When the neutral iron vacancy in Fe3Ag [Pm-3m] (Fe-rich environment, 32 atoms per supercell) is calculated with DFT-PBEsol, the ΔEf is 1.30 eV. When the neutral tungsten vacancy in ReO3-type WO3 (W-rich environment, 32 atoms per supercell) is calculated with DFT-PBEsol, the ΔEf is 18.72 eV. When the neutral aluminum vacancy in MgInAlO4 [R3m] (vs. pure elements, 28 atoms/cell) is calculated with MACE-MPA-0+D3(BJ) (machine-learned potential), the ΔEf is 11.32 eV. When a neutral oxygen interstitial defect in ordered CdS0.8Se0.2 [R3m] (vs. pure elements, 30 atoms/cell) is calculated with RPBE (remark: doubtful: it includes the strain energy of another functional's geometry), the ΔEf is 0.54 eV. We ran PET-OMat-S (machine-learned potential) on a neutral Be interstitial in Be4TeSe3 [P-43m] (32-atom cell, from the pure elements) and found that its ΔEf is 3.84 eV. When the neutral molybdenum vacancy in WMo2Si6 [C222] (vs. pure elements, 36 atoms/cell) is calculated with PET-OMAD-S (machine-learned potential), the ΔEf is 3.11 eV. When a neutral As vacancy (site 1 of 5) in Ga6PAs5 [P3m1] (36-atom cell, from the pure elements) is calculated with DFT-PBEsol (remark: doubtful), the ΔEf is 3.09 eV. We ran DFT-PBEsol on the neutral tin vacancy (site 3 of 3) in ordered Sn0.75Ge0.25O2 [Pmmm] (vs. pure elements, 24 atoms/cell) and found that its ΔEf is 12.33 eV. When the neutral oxygen vacancy (4-fold site) in m-HfO2 (O-rich environment, 24 atoms per supercell) is calculated with SevenNet-l3i5 (machine-learned potential), the ΔEf is 7.08 eV. When the neutral carbon vacancy in Hf3CN2 [P21/m] (vs. pure elements, 24 atoms/cell) is calculated with DFT-PBEsol, the ΔEf is 2.08 eV. We ran PET-OMat-S (machine-learned potential) on a neutral lithium interstitial defect in Pb2SnO3 [P21/m] (vs. pure elements, 24 atoms/cell) (remark: doubtful: it includes the strain energy of another functional's geometry) and found that its ΔEf is -0.10 eV. We ran DFT-r2SCAN on a neutral C interstitial in CsCl-type SiRu [Pm-3m] (32-atom cell, Ru-rich) and found that its ΔEf is 3.94 eV. We ran PET-MAD-S 1.6 (machine-learned potential) on the neutral aluminum vacancy in Sc4IrCuAl2 [R-3m] (+0.5% biaxial strain in the (0001) plane (cubic {111}), 32-atom supercell, referenced to the pure elements) and found that its ΔEf is 1.08 eV. When the neutral gallium vacancy (site 2 of 2) in ordered In0.25Ga0.75As [Amm2] (vs. pure elements, 32 atoms/cell) is calculated with r2SCAN+D3(BJ) (remark: doubtful: it includes the strain energy of another functional's geometry), the ΔEf is 3.83 eV. We ran DFT-r2SCAN on the neutral germanium vacancy (site 1 of 8) in Ge4Si3 [R3m] (Ge-rich environment, 42 atoms per supercell) (remark: doubtful: it includes the strain energy of another functional's geometry) and found that its ΔEf is 3.07 eV. When the neutral oxygen vacancy (4-fold site) in InMnO3 [P63/mmc] (vs. pure elements, 30 atoms/cell) is calculated with DFT-PBEsol (remark: not the ground state), the ΔEf is 4.31 eV. When the neutral indium vacancy in InGa2P3 [P21] (vs. pure elements, 24 atoms/cell) is calculated with DFT-PBEsol (remark: doubtful), the ΔEf is 3.78 eV. When the neutral indium self-interstitial in InAl2P3 [P3m1] (vs. pure elements, 24 atoms/cell) is calculated with DFT-PBE, the ΔEf is 4.25 eV. We ran DFT (LDA) on the neutral gallium vacancy (site 1 of 3) in In3Ga3As5Sb [P3m1] (vs. pure elements, 36 atoms/cell) (remark: doubtful: it includes the strain energy of another functional's geometry) and found that its ΔEf is 3.29 eV. When the neutral molybdenum vacancy (12-fold site) in Mo5As4 [I4/m] (Mo-rich environment, 27 atoms per supercell) is calculated with DFT-PBEsol, the ΔEf is 2.37 eV. We ran PET-OMat-S (machine-learned potential) on a neutral arsenic-on-gallium antisite (site 1 of 2) in GaB6As [C2] (vs. pure elements, 32 atoms/cell) and found that its ΔEf is -0.59 eV. We ran DFT-PBEsol on the neutral silver self-interstitial in Ag2S [Cmcm] (-1% biaxial (001) strain, 24-atom supercell, S-rich conditions) and found that its ΔEf is 0.85 eV. When the neutral titanium vacancy in α2-Ti3Al (Al-rich environment, 24 atoms per supercell) is calculated with PET-OMat-S (machine-learned potential), the ΔEf is 1.63 eV. We ran r2SCAN+rVV10 on the neutral germanium self-interstitial in α-GeSe (Se-rich environment, 32 atoms per supercell) and found that its ΔEf is 2.55 eV. When the neutral nitrogen vacancy (next to 4 Al) in GaAlNP [P3m1] (-1% biaxial epitaxial strain on (0001) (ordered-phase indexing), 32-atom simulation cell, elemental phases as reference) is calculated with RPBE (remark: doubtful: it includes the strain energy of another functional's geometry), the ΔEf is 3.96 eV. We ran PBE+D3 on a neutral Se-on-Si antisite (site 2 of 2) in BaHg2Si2Se7 [Pc] (24-atom cell, from the pure elements) (remark: doubtful: it includes the strain energy of another functional's geometry) and found that its ΔEf is 1.93 eV. When the neutral titanium vacancy in Ti2ZnSn [Pmmm] (vs. pure elements, 32 atoms/cell) is calculated with PET-OMAD-S (machine-learned potential), the ΔEf is 1.49 eV. When the neutral strontium vacancy (17-fold site) in ordered SrPd2AsSb0.5P0.5 [P4mm] (vs. pure elements, 30 atoms/cell) is calculated with PET-MAD-S 1.6 (machine-learned potential), the ΔEf is 3.46 eV. When a neutral In vacancy in CuInSn2O6 [R3] (40-atom cell, from the pure elements) is calculated with DFT-PBE, the ΔEf is 3.58 eV. When a neutral Ta vacancy in Ta2F [Fmmm] (36-atom cell, Ta-rich) is calculated with PET-OMat-S (machine-learned potential), the ΔEf is 1.58 eV. We ran DFT-r2SCAN on the neutral oxygen vacancy (site 1 of 4) in MgZn2O3 [R3] (vs. pure elements, 24 atoms/cell) and found that its ΔEf is 4.77 eV. We ran r2SCAN+D3(BJ)-ATM on a neutral Rb vacancy in RbCaF3 [Pm-3m] (40-atom cell, from the pure elements) (remark: doubtful: the cell's symmetry or starting geometry may have kept it from a lower structure) and found that its ΔEf is 7.12 eV.